compound	space group	system	method	remark	HSE06 migration barrier of interstitial Cu along the lowest-energy path [eV]
melilite-type dicalcium magnesium disilicate	-	-	HSE06 (on a learned potential's structures, which DFT didn't relax again where its forces were small, with any size correction from that potential's own relaxations, and in HSE06's lattice)	here with no correction for the supercell's size	0.985
ilmenite-type manganese metagermanate	-	ion: Cu, by: interstitial, directions: 1	a search for hops corrected in HSE06 (with a learned potential, which alone relaxed some or all structures)	-	0.886
Ba2V3O9	P21	-	HSE06 (on a learned potential's structures, which DFT didn't relax again where its forces were small, with any size correction from that potential's own relaxations, and in HSE06's lattice)	here with no correction for the supercell's size	0.372
BaNd2NiO5	Immm	-	a search for hops corrected in HSE06 (with a learned potential, which alone relaxed some or all structures)	-	1.843
tetragonal scheelite bismuth vanadate	-	ion: Cu, by: interstitial, directions: 1	HSE06 (on a learned potential's structures, which DFT didn't relax again where its forces were small, with any size correction from that potential's own relaxations, and in HSE06's lattice)	here with no correction for the supercell's size	0.789
ferropseudobrookite (iron dititanate)	-	-	HSE06 (on a learned potential's structures, which DFT didn't relax again where its forces were small, with any size correction from that potential's own relaxations, and in HSE06's lattice)	-	0.942
Ga3SiCN3	Pmn21	ion: Cu, by: interstitial, directions: 1	a search for hops corrected in HSE06 (with a learned potential, which alone relaxed some or all structures)	-	0.928
Mg2Mn3O8	P63mc	-	HSE06 (on a learned potential's structures, which DFT didn't relax again where its forces were small, with any size correction from that potential's own relaxations, and in HSE06's lattice)	-	1.241
CaTeO4	Pbcn	-	a search for hops corrected in HSE06 (with a learned potential, which alone relaxed some or all structures)	-	1.525
BaY2O4	Pnma	ion: Cu, by: interstitial, directions: 1	a search for hops corrected in HSE06 (with a learned potential, which alone relaxed some or all structures)	-	0.819
2H-barium nickelate	P63/mmc	ion: Cu, by: interstitial, directions: 1	a search for hops corrected in HSE06 (with a learned potential, which alone relaxed some or all structures)	-	0.917
Ca3Bi2Ge3O12	Ia-3d	-	HSE06 (on a learned potential's structures, which DFT didn't relax again where its forces were small, with any size correction from that potential's own relaxations, and in HSE06's lattice)	-	0.607
Sn2MoO6	P42/mnm	-	HSE06 (on a learned potential's structures, which DFT didn't relax again where its forces were small, with any size correction from that potential's own relaxations, and in HSE06's lattice)	-	0.438
YSc3O6	Ia-3	ion: Cu, by: interstitial, directions: 1	a search for hops corrected in HSE06 (with a learned potential, which alone relaxed some or all structures)	-	0.913
hexagonal gadolinium indate	-	-	HSE06 (on a learned potential's structures, which DFT didn't relax again where its forces were small, with any size correction from that potential's own relaxations, and in HSE06's lattice)	-	0.589
LaCO	C2/m	ion: Cu, by: interstitial, directions: 1	a search for hops corrected in HSE06 (with a learned potential, which alone relaxed some or all structures)	-	1.302
Mg2Ti3O8	P63mc	-	HSE06 (on a learned potential's structures, which DFT didn't relax again where its forces were small, with any size correction from that potential's own relaxations, and in HSE06's lattice)	-	1.412
Sc4Ti3O12	P-1	-	a search for hops corrected in HSE06 (with a learned potential, which alone relaxed some or all structures)	here with no correction for the supercell's size	0.948
Sc6WO12	R-3	-	a search for hops corrected in HSE06 (with a learned potential, which alone relaxed some or all structures)	here with no correction for the supercell's size	1.022
tetragonal yttrium pyrogermanate	-	ion: Cu, by: interstitial, directions: 1	a search for hops corrected in HSE06 (with a learned potential, which alone relaxed some or all structures)	-	1.297
calcium metagermanate perovskite	Pnma	-	HSE06 (on a learned potential's structures, which DFT didn't relax again where its forces were small, with any size correction from that potential's own relaxations, and in HSE06's lattice)	here with no correction for the supercell's size	0.614
clinopyroxene magnesium metagermanate	-	ion: Cu, by: interstitial, directions: 1	a search for hops corrected in HSE06 (with a learned potential, which alone relaxed some or all structures)	here with no correction for the supercell's size	1.346
orthorhombic CaHfO3	Pnma	-	HSE06 (on a learned potential's structures, which DFT didn't relax again where its forces were small, with any size correction from that potential's own relaxations, and in HSE06's lattice)	-	0.52
orthorhombic lanthanum tantalate	-	-	HSE06 (on a learned potential's structures, which DFT didn't relax again where its forces were small, with any size correction from that potential's own relaxations, and in HSE06's lattice)	-	0.289
Mg2AsN3	Cmc21	ion: Cu, by: interstitial, directions: 1	a search for hops corrected in HSE06 (with a learned potential, which alone relaxed some or all structures)	-	0.286
La2MgO4	Cmce	-	HSE06 (on a learned potential's structures, which DFT didn't relax again where its forces were small, with any size correction from that potential's own relaxations, and in HSE06's lattice)	-	0.184
hafnium silicate (HfSiO4)	F-43m	-	a search for hops corrected in HSE06 (with a learned potential, which alone relaxed some or all structures)	-	0.755
Sr3Ga2O6	I4/mmm	-	HSE06 (on a learned potential's structures, which DFT didn't relax again where its forces were small, with any size correction from that potential's own relaxations, and in HSE06's lattice)	-	0.356
ordered Mg0.5Hg0.5O	R-3m	-	HSE06 (on a learned potential's structures, which DFT didn't relax again where its forces were small, with any size correction from that potential's own relaxations, and in HSE06's lattice)	-	0.783
thallium metavanadate (TlVO3)	Pbcm	-	a search for hops corrected in HSE06 (with a learned potential, which alone relaxed some or all structures)	here with no correction for the supercell's size	0.313
Ba5Ta4O15	P-3m1	-	a search for hops corrected in HSE06 (with a learned potential, which alone relaxed some or all structures)	-	1.391
scheelite-type yttrium arsenate	I41/a	ion: Cu, by: interstitial, directions: 1	a search for hops corrected in HSE06 (with a learned potential, which alone relaxed some or all structures)	-	1.535